Simulation summary

DFT-HSE06 gives O on the N site (O<sub>N</sub>) (site 3 of 4) in Y<sub>3</sub>Sc<sub>3</sub>In<sub>2</sub>N<sub>8</sub> [R-3m, #166] (1/24 substitution) a calculated maximum bandgap in the neighbourhood of the Fermi energy of 1.351 eV and a calculated HOMO-LUMO gap of 0.000 eV.
r²SCAN+D3(BJ) predicts that WMo<sub>2</sub>Se<sub>4</sub>Te<sub>2</sub> [Cm, #8] has a hole effective mass (harmonic mean over directions) of 0.994 mₑ.
DFT-PBEsol predicts that a neutral Cs self-interstitial (Cs<sub>i</sub>) in CsVS<sub>2</sub>O<sub>8</sub> [P-3, #147] (36-atom cell, chemical potentials of the pure elements) has a ΔE<sub>f</sub> of -0.45 eV.
HISS predicts that a slab cut parallel to the (110) plane of ZrTiCu (~9 Å thick, outermost Cu replaced by Li) has a net magnetization of 0.39 μB per atom.
HSE12+SOC gives HfNbTi2C4 [P-1] a calculated bandgap energy of 0.00 eV.
DFT-HSE06 predicts that La on the Sr site (La<sub>Sr</sub>) in Sr<sub>2</sub>CuO<sub>3</sub> [Immm, #71] (1/10 substitution) has a ΔE<sub>sub</sub> of -1.91 eV.
DFT-r2SCAN gives neutral antisite In on the Cu sublattice (In<sub>Cu</sub>) in CuInSiSe<sub>4</sub> [I-4, #82] (supercell of 35 atoms) an average outward displacement of the defect's nearest neighbors of 0.499 Å and a displacement d<sub>max</sub> of the most displaced host atom of 0.529 Å.
r²SCAN+rVV10 gives Au on the Ni site (Au<sub>Ni</sub>) (site 2 of 2) in Ni<sub>2</sub>AgCuIn<sub>8</sub> [P422, #89] (1/4 substitution) a ΔE<sub>sub</sub> of -0.09 eV.
MACE-MPA-0 (machine-learned potential) gives In<sub>2</sub>Ga<sub>2</sub>AsSb<sub>3</sub> [P3m1, #156] a bulk modulus B of 46 GPa.
DFT-HSE06 gives a neutral K self-interstitial (K<sub>i</sub>) in KGeF<sub>2</sub>Cl [P2<sub>1</sub>/m, #11] (40-atom cell, chemical potentials of the pure elements) (remark: doubtful: it includes the strain energy of another functional's geometry) a ΔE<sub>f</sub> of 0.45 eV.
AM05 gives WAl<sub>12</sub> [Im-3, #204] a density of states N(E) averaged over approximately E<sub>F</sub> ± 0.4 eV of 0.333 states/eV per atom.
DFT-PBEsol predicts that the (0 1 0) Ag<sub>2</sub>MnCr<sub>2</sub>S<sub>6</sub> surface [C2/m, #12] (slab thickness = 5.1 Å) has a work function Φ of 5.11 eV.